Calculated properties

crystal; symmetry; case; method; remark; result; experimental value
GeSi10C; P3m1; -3% biaxial strain in the (0001) plane, other dimensions held; DFT (r2SCAN); -; "energy relative to the unstrained cell 27.34 meV/atom; mean in-plane stress, positive in tension -8.271 GPa"; -
delafossite YCuO2; R-3m; -; WC; -; computed band gap 2.67 eV; YCuO2 (phase not stated): optical gap = 3.5 eV
AlNaS₂; R-3m; -; DFT (r2SCAN); without LO-TO splitting; highest zone-center phonon frequency 441 cm-1; -
CdZn4Te5; R3m; -; r²SCAN+D4; -; hole mass (harmonic mean over directions) 0.316 m_e; -
CdLiRbSeS; C222₁; -; PET-OMAD-S (machine-learned potential); -; "transverse speed of sound in a polycrystal 1.687 km/s; elastic Debye temperature 191.8 K"; -
Cd₂Pd₂MgBa; P-3m1; -; AM05; -; density of states within about 0.2 eV of the Fermi level 0.437 states/eV per atom; -
Ni2In3; P-3m1; +2% biaxial strain in the (11-20) plane; DFT (PBEsol); without LO-TO splitting; highest zone-center phonon frequency 202 cm-1; -
InGa2Al3As4Bi2; Cm; -; MACE-MPA-0 (machine-learned potential); -; volume 27.5 Å³/atom; -
ZnLaSi; P-6m2; +3% biaxial strain in the (0001) plane; DFT (PBEsol); -; lowest optical phonon at the zone centre (negative if imaginary) 107.9 cm⁻¹; -
RuZrHf₂N₄; P4mm; -; HISS; -; computed band gap 0.00 eV; -
RhPt₅; P4/mmm; -; DFT (r2SCAN); -; "density 19.86 g/cm³; mean distance to the nearest neighbour 2.741 Å; lattice constant a 2.764 Å; lattice constant c 11.80 Å; mean distance from the Rh site to its 12 nearest neighbours 2.733 Å"; -
ZnCuYMg; F-43m; -; PET-MAD-S 1.6 (machine-learned potential); -; "longitudinal speed of sound in a polycrystal 4.348 km/s; transverse speed of sound in a polycrystal 2.299 km/s; elastic Debye temperature 287.1 K"; -
GaAl4P5; I-4; +0.8% biaxial strain in the (001) plane; BEEF-vdW; -; "energy relative to the unstrained cell 1.054 meV/atom; mean in-plane stress, positive in tension 1.027 GPa"; -
AuMg₃N; Pm-3m; -; DFT (PBEsol); -; "lowest optical phonon at the zone centre (negative if imaginary) 118.9 cm⁻¹; electron-phonon coupling constant λ 0.289; electrons' mean free path at 300 K 14.31 nm"; -
Zn₃CdS₃Se; Pmm2; -; DFT (PBEsol); -; volume 21.3 Å³/atom; -
Sn₄PbSe₅; C2/m; -; DFT (PBEsol); -; volume 26.7 Å³/atom; -
SnIn₂AgAu₂; P-4m2; -2.25% biaxial strain in the (001) plane; r²SCAN+SOC; -; "density of states within about 0.2 eV of the Fermi level 0.343 states/eV per atom; mean in-plane stress, positive in tension -1.000 GPa"; -
TbNaO₂; I4₁/amd; +1% biaxial strain in the (001) plane, other dimensions held; DFT (PBEsol); -; "largest spin moment on one atom 5.815 μB; energy relative to the unstrained cell 2.532 meV/atom; mean in-plane stress, positive in tension 2.917 GPa"; -
Sn₂GePb₅; P3m1; -; DFT (r2SCAN); -; density of states within about 0.2 eV of the Fermi level 0.207 states/eV per atom; -
AlIrZrMg; F-43m; -; PET-OMat-S (machine-learned potential); -; formation energy -0.65 eV/atom; -
In₆NP₄As; R3; -; DFT (PBEsol); -; lowest optical phonon at the zone centre (negative if imaginary) 50.29 cm⁻¹; -
Y₂LaNC₂; P-3m1; -; DFT (PBEsol); -; volume 16.5 Å³/atom; -
SnW₂S₃Se₃; Cm; +0.8% biaxial strain in the (001) plane; PET-OMat-S+D3(BJ) (machine-learned potential); -; volume 20.8 Å³/atom; -
Lu2Ti2O7; C2/m; -; hybrid DFT (HSE06); -; computed band gap 5.55 eV; -